Simulation summary

compound, case, theory, remark, result
amorphous-phase In2O3, "In atom (neighbours O at 2.09, 2.23, 2.24, 2.34 and 2.58 Å; H at 1.83 Å; nearest metal In at 3.19 Å; 1.83 Å from the defect) at an O vacancy with one H 3.3 Å away (charge -1; as H on metal; the missing O was bonded to 3 In; the metals nearest to the vacant site are In at 1.4 Å, In at 1.9 Å, In at 2.3 Å, In at 3.1 Å and In at 3.8 Å)", r²SCAN ΔSCF, "not checked against measurements; a learned potential made the glass; metals trap two of the electrons, and in HSE06 such forms are almost never as stable as charge +1; without the cell's charged background, about 0.2 eV higher per unit of positive charge", In 3d binding energy relative to the average for indium in the defect-free film 0.16 eV
elementary step Ni(CH2CHCH2)2* → Ni(CH2CHCH2)* + CH2CHCH2* over the Si termination of NiSi2(111) in the presence of preadsorbed nickel (15.6 atoms/nm²), cell cross-section 1.15 nm^2, r²SCAN+rVV10//rev-vdW-DF2, the same calculation in rev-vdW-DF2 missed its lab check on clean surfaces' barriers; an adsorbed state may be short-lived; an earlier saddle may be higher, activation barrier relative to the adsorbed reactant 0.08 eV